Simulation summary

trigonal MgAg3Al2 (P-3m1, trigonal), ISPIN = 1; DFT (r2SCAN); shear modulus of elasticity: 30 GPa; elastic modulus (E): 81 GPa
orthorhombic MgMn2B2 (Cmmm, orthorhombic); DFT-PBEsol; formation energy per atom: -0.31 eV/atom